First-principles data

Within vdW-DF-cx, Cu₂BiSbS₂F₄ (Amm2, no. 38) (remark: doubtful: it relaxed to a cell whose proportions differ from the given one's by over 8%) is found to have a mean atomic volume of 16.8 Å^3/atom.
Within SevenNet-l3i5 (machine-learned potential), AgAu₂I₄ (C2, no. 5) is found to have a mean atomic volume of 41.6 Å^3/atom.